DFT results

transition-state theory on rev-vdW-DF2//r²SCAN+rVV10 gives MoCl5 adsorbed on a full inhibitor layer of acetic acid (bound by AcOH + NH2* → C2H3O2* + NH3; 4.3 per nm²), less one molecule per cell, on amorphous Si3N4 surface with 4.3 NH2 nm⁻² and 4.3 NH nm⁻² (1.16 nm² slab cell, gas phase at 10 Pa) (remark: not checked against measurements; one patch of a glass that a learned potential made; the slab has a lower form; with estimated vibrations) a log10 of the fractional coverage of physisorbed or chemisorbed intact molecules in equilibrium with the gas at 400 °C, not counting reactions of -6.8.

DFT (r2SCAN) predicts that Al-terminated CsCl-type NiAl(100) with 3.8 Cl atoms per nm², deposited at random and annealed (averaged over 2 independent structures, in-plane cell area 131 Å²) (remark: not checked against measurements) has a k∥-conserving fraction of electron reflection of 0.58 and a share of reflected electrons that change band of 0.03.

optB88-vdW//rev-vdW-DF2 predicts that the reaction RuO(Cp)* → RuO* + (Cp)* on Ru(0001) (remark: this method puts whole depositions too far uphill) has a surface reaction energy ΔE, each adsorbate in its own cell of -0.10 eV.

ωB97M-V without VV10//ωB97X-D3(BJ) predicts that gaseous RuI2(CO) (name: carbonyldiiodoruthenium) (remark: not checked against measurements) has a mean static electronic polarizability ⟨α⟩ of 20.1 Å3.

r²SCAN on HSE06 geometries predicts that a defect pair of H in an interstitial position and Fe in an interstitial position in diamond cubic Si [No. 227] (charge +2, spin 3/2, about Cs symmetry, nucleus: Si with 1 H at 1.59 Å, 3 Si at 2.34 to 2.41 Å and 1 Fe at 2.47 Å, 2.47 Å from the atom with the most spin) (remark: rough, as it's sensitive to the k-mesh; the isotropic part lacks core polarization) has a ²⁹Si isotropic hyperfine coupling constant of -6.48 MHz and a silicon-29 dipolar hyperfine coupling constant (A∥ − A_iso)/2 of -3.87 MHz.

DFT-PBEsol gives diffusion of the Si_{In}-V_{In} complex in c-In2O3 (path: the lowest for long-range travel, charge -2) (remark: a rival form or path lies close; not checked against measurements) an activation volume for migration (positive when the barrier increases with pressure) of -10.7 Å3, a rate of change of the diffusion barrier with equibiaxial tensile strain in the (001) plane, lowest value over orientations of -10 meV/%, a highest slope of migration energy vs. tensile biaxial strain in the (001) plane among hop orientations of 228 meV/%, a lower limit over orientations of the slope of hopping barrier versus tensile strain, uniaxial loading along [110] of -10 meV/% and a maximum strain derivative of the migration barrier over orientations, uniaxial stress along [110] (tensile strain positive) of 92 meV/%.

hybrid DFT (HSE06) predicts that substitutional N at the O site in a-InGaZnO with In:Ga:Zn = 5:1:3 (remark: a learned potential made the glass; not checked against measurements, and a related check on crystals missed; a single hole may be bound too weakly) has a standard deviation over sites of the effective correlation energy U of 0.66 eV.

HSE06 ΔSCF on r²SCAN geometries predicts that an O atom (neighbours Zn at 1.98 Å (which has 4 O), Zn at 2.04 Å (4 O), In at 2.16 Å (4 O), In at 2.17 Å (5 O); 3.47 Å from the defect) at an O vacancy holding one H (charge -1; as H on metal; the missing O was bonded to 1 In, 1 Ga and 1 Zn; nearest metals Ga at 1.7 Å, Zn at 1.9 Å, Zn at 2.9 Å, In at 3.2 Å and In at 3.6 Å) in amorphous InGaZnO4 of low density (5.24 g/cm³) (remark: not checked against measurements; a learned potential made the glass; it may ionize in a larger cell; metals trap two of the electrons, and in HSE06 such forms are almost never as stable as charge +1; without the cell's charged background, about 0.2 eV higher per unit of positive charge) has a ΔBE(O 1s) relative to the O mean in the defect-free film of -1.12 eV.